DFT results

Within r2SCAN, PtGeTe in P2_13, cubic is found to have a formation energy of -0.48 eV/atom.
Within r2SCAN+rVV10, the dysprosium bismuth telluride DyBiTe3 in R3m, rhombohedral is found to have a density of 7.29 g cm⁻³ and an energy relative to the most stable decomposition products of 25 meV atom⁻¹.
Within RPBE, the (0001) facet of Ca3Ag2Al7 intermetallic in R-3m, rhombohedral (remark: on (0001), next to Al and Ca, at a higher saddle than the lowest, with the bond at 1.27 Å) is found to have a transition-state energy ETS for dissociative adsorption of N2 with the RPBE functional of 0.394 eV.
Within r2SCAN, the gadolinium rhodium telluride GdRhTe in P6_3mc, hexagonal (remark: the magnetic order is undecided) is found to have a largest site-resolved magnetic moment of 7.04 Bohr magnetons, a magnetization of 1.22 T, a magnitude of the spin polarization at the Fermi level of 72 % and a lowest energy among non-FM spin configurations, referenced to FM of 3 meV per magnetic atom.
RbB6 in Pm-3m was studied in r2SCAN, where its bulk modulus B0 equals 138 GPa.
the magnesium niobium vanadium oxide Mg32Nb15VO72 in P3, trigonal was studied in r2SCAN, where its atomic volume equals 10.7 Å³ per atom.
Mn3IrGe in P213 was studied in r2SCAN, where its calculated electronic band gap equals 0.00 eV.
The (1 1 1) facet of Hf2CuGa3 intermetallic in Cm, monoclinic was studied in r2SCAN, where its surface energy γ equals 1.57 J m⁻².
Within r2SCAN+rVV10, the (0001) facet of magnesium triflate (MgC2S2O6F6) in R-3, rhombohedral is found to have an electron affinity (semilocal DFT) of 0.65 eV and a semilocal ionization energy of 8.32 eV.
Within r2SCAN, Zr4BN in Imma, orthorhombic (face: (1 1 0)) is found to have a (110) surface energy (lowest-energy termination) of 1.73 J m⁻² and a Φ_(110) (most stable termination) of 3.60 eV.
Pb6SiO8 in F-43m, cubic was studied in r2SCAN with spin-orbit coupling, where its CB-edge spin splitting Δc from r2SCAN equals 9 meV, its CBM k-linear spin-splitting strength (r2SCAN+SOC) equals 0.24 eV Å, its proportion of Rashba-type spin texture at the CB edge calculated with r²SCAN equals 100 %, its fraction of the CBM spin texture along a single axis (r2SCAN) equals 50 %, its overall single-axis fraction of the CBM spin texture (r2SCAN) equals 33 % and its valley splitting Δv of the valence band edge at the r²SCAN level equals 0.000 meV.
cubic pyrochlore yttrium pyrogermanate was studied in HSE06, where its net magnetization equals 0.00 μB per atom.
Within the study of a defect (r2SCAN, against HSE06's band edges), substitutional silver on the cadmium site in cadmium beryllium oxide Cd3BeO4 in Pmn2_1, orthorhombic is found to have a defect formation energy E_f (EF at midgap, most favorable chemical potentials) of 1.41 eV and a defect formation energy at mid-gap on the lowest-energy site under the most favorable growth conditions of 1.36 eV.
Interstitial Cl in Sc2Zn3Ga3 in Pmmm was studied in r2SCAN, where its change in the cell's net magnetic moment due to a single chlorine interstitial equals 0.00 Bohr magnetons.
Within r2SCAN, Fe5Ir4 in I4/mmm is found to have a density of 14.65 g cm⁻³, an energy relative to the most stable decomposition products of 138 meV atom⁻¹, a cohesive energy (E_coh) of 5.81 eV/atom and a density of states at the Fermi level of 0.76 per eV per atom.
the vanadium silicide VSi in Pnma, orthorhombic was studied in r2SCAN, where its net magnetization equals 0.00 μB per atom.